Calculated properties

| Compound | Case | Theory | Remark | Result |
|---|---|---|---|---|
| tetragonal P4mm PbZr0.5Ti0.5O3(001) ferroelectric capacitor with V(001) electrodes under short-circuit boundary conditions | 17 cation planes thick, ending in (Zr,Ti)O2, ordered alloy, bcc V strained to fit the film, abrupt single-domain model, planes counted from the interface that the polarization points away from | r2SCAN+rVV10 | not checked against measurements; the electrode is strained by up to 5.3% | out-of-plane polar cation–anion displacement δ_z in cation plane 13 0.34 Å; out-of-plane polar cation–anion displacement δ_z in cation plane 14 0.46 Å; out-of-plane polar cation–anion displacement δ_z in cation plane 15 0.32 Å; out-of-plane polar cation–anion displacement δ_z in cation plane 16 0.46 Å; out-of-plane polar cation–anion displacement δ_z in cation plane 17 0.15 Å |
| a shorted capacitor of tetragonal (P4mm) PbZr0.5Ti0.5O3 (001) between Rh(001) electrodes | 16 cation planes thick, ending in (Zr,Ti)O2 below and PbO above, ordered alloy, fcc Rh strained to fit the film, single domain, polarized away from the top interface, planes counted from the interface that the polarization points away from | r2SCAN+rVV10 | not checked against measurements; the electrode is strained by up to 6.0%; an interface reacted | out-of-plane polar cation–anion displacement δ_z in cation plane 13 0.46 Å; out-of-plane polar cation–anion displacement δ_z in cation plane 14 0.35 Å; out-of-plane polar cation–anion displacement δ_z in cation plane 15 0.41 Å; out-of-plane polar cation–anion displacement δ_z in cation plane 16 0.38 Å |
| a shorted capacitor of tetragonal (P4mm) BaTiO3 (001) between Pt(001) electrodes | 17 cation planes thick, ending in TiO2, fcc Pt strained to fit the film, abrupt single-domain model, with Hf in place of all the outermost cations at its top interface, polarized toward the top interface, reached by spontaneous reversal from the opposite polarity, planes counted from the interface that the polarization points away from | r2SCAN+rVV10 | not checked against measurements | out-of-plane polar cation–anion displacement δ_z in cation plane 13 0.15 Å; out-of-plane polar cation–anion displacement δ_z in cation plane 14 0.13 Å; out-of-plane polar cation–anion displacement δ_z in cation plane 15 0.15 Å; out-of-plane polar cation–anion displacement δ_z in cation plane 16 0.11 Å; out-of-plane polar cation–anion displacement δ_z in cation plane 17 0.34 Å |